Calculated properties

We ran HSE06 on RuPd3SiGe3 in Pm (remark: doubtful: it includes the strain energy of another functional's geometry) and found that its RuPd3Ge4–RuPd3Si4 mixing energy (Pm endmembers as reference) is 11.61 meV atom⁻¹.